First-principles data

formula & space group & case & functional & result \\
\hline
MoRu₃Co₂ & P-6m2, #187 & - & AM05 & density of states within about 0.2 eV of the Fermi level 1.101 states/eV per atom; spin polarisation near the Fermi level 0.31 %; largest spin moment on one atom 1.020 μB \\
YAg₂Al & Fm-3m, #225 & - & HSE06 & density of states within about 0.2 eV of the Fermi level 0.298 states/eV per atom; mean Fermi velocity 8.030 10⁵ m/s \\
Ba₂Cd₃Ge & R-3m, #166 & - & HSE06 & volume 28.9 Å³ per atom \\
ordered SnS₀.₇₅Se₀.₂₅Te & P3m1, #156 & - & r²SCAN+rVV10 & volume 27.9 Å³ per atom \\
Cd₂ZnSe₂Te & I-4m2, #119 & - & LDA & elastic Debye temperature 199.6 K \\
rhombohedral Al₄C₃ & R-3m, #166 & +2.25% shear deformation between [1-100] and [0001] & M08-HX & calculated smallest direct gap 5.344 eV \\
Sc₂HfO & Cmmm, #65 & - & PBEsol & lowest optical phonon at the zone centre (negative if imaginary) 143.8 cm⁻¹; electron-phonon coupling constant λ 0.531; electrons' mean free path at 300 K 2.847 nm \\
SrZn₂P₄ & I4/mmm, #139 & - & LDA & density of states within about 0.2 eV of the Fermi level 0.288 states/eV per atom \\
Li₂AuGe & F-43m, #216 & - & r²SCAN & electron-phonon coupling constant λ 0.520; electrons' mean free path at 300 K 8.723 nm \\
Gd₃GaO & P-4m2, #115 & - & HSE06 & calculated band gap 0.00 eV \\
ordered NaIn₀.₅Ga₀.₅Te₂ & I-42m, #121 & - & TM & volume 35.3 Å³ per atom \\
Ni2SiO4 & Fd-3m & +3% biaxial strain in the (111) plane & PET-OMat-S (machine-learned potential) & lowest optical phonon at the zone centre (negative if imaginary) 141.6 cm⁻¹ \\